{"formula": "Co on graphene (one adsorbed atom)", "xc": "r2SCAN+rVV10", "remark": "functionals disagree on its spin", "distance to the nearest C atom (at its lowest site) [Å]": 2.25, "height above the clean surface's outermost atom (at its lowest site) [Å]": 1.74, "Bader charge (at its lowest site) [e]": 0.36, "magnitude of its Hirshfeld spin moment (at its lowest site) [μB]": 2.64}
{"formula": "single Cu adatom on clean TaC(100)", "xc": "r2SCAN+rVV10", "distance to the nearest C atom (at the easiest hop's saddle) [Å]": 2.52, "height above the clean surface's outermost atom (at the easiest hop's saddle) [Å]": 1.92, "Bader charge (at the easiest hop's saddle) [e]": -0.16, "magnitude of its Hirshfeld spin moment (at the easiest hop's saddle) [μB]": 0.00}
{"formula": "a single Mo adatom on Cu(100) with a quarter monolayer of C", "xc": "r2SCAN+rVV10", "remark": "the added element's arrangement is assumed", "distance to the nearest C atom (at the easiest hop's saddle) [Å]": 1.83, "height above the clean surface's outermost atom (at the easiest hop's saddle) [Å]": 1.64, "Bader charge (at the easiest hop's saddle) [e]": 0.74, "magnitude of its Hirshfeld spin moment (at the easiest hop's saddle) [μB]": 2.49}
{"formula": "a single Ru adatom on bare TiC(100)", "xc": "r2SCAN+rVV10", "distance to the nearest C atom (at its lowest site) [Å]": 2.01, "height above the clean surface's outermost atom (at its lowest site) [Å]": 1.58, "Bader charge (at its lowest site) [e]": 0.15, "magnitude of its Hirshfeld spin moment (at its lowest site) [μB]": 1.34}